rutile stannic oxide in P4_2/mnm, no. 136, In substituting for Sn next to H in an interstitial position, charge +1, spin 1/2, about C1 symmetry, nucleus: In with 6 O at 2.06 to 2.31 Å, part of the defect, 2.3 Å from the atom with the most spin / DFT-HSE06 (remark: the isotropic part lacks core polarization) / principal ¹¹⁵In hyperfine value (smallest in size): -44.4 MHz / principal ¹¹⁵In hyperfine value (middle in size): -46.3 MHz / principal ¹¹⁵In hyperfine value (largest in size): -50.6 MHz
c-indium(III) oxide, Hf substituting for In next to an O self-interstitial, charge 0, spin 1/2, on the In site with 6 O at a mean 2.19 Å, about C1 symmetry, nucleus: In with 6 O at 2.10 to 2.23 Å, 2.1 Å from the atom with the most spin / DFT-HSE06 (remark: this charge is never the stable one; the isotropic part lacks core polarization) / principal ¹¹⁵In hyperfine value (smallest in size): -66.3 MHz / principal ¹¹⁵In hyperfine value (middle in size): -66.8 MHz / principal ¹¹⁵In hyperfine value (largest in size): -71.9 MHz
zinc-blende InP in F-43m, Fe on In's site, charge -1, spin 2, about D2d symmetry, nucleus: In with 4 P at 2.54 to 2.57 Å, 4.13 Å from the atom with the most spin, mean of 8 alike / DFT-HSE06 (remark: the isotropic part lacks core polarization) / principal ¹¹⁵In hyperfine value (smallest in size): 10.4 MHz / principal ¹¹⁵In hyperfine value (middle in size): 10.6 MHz / principal ¹¹⁵In hyperfine value (largest in size): 12.3 MHz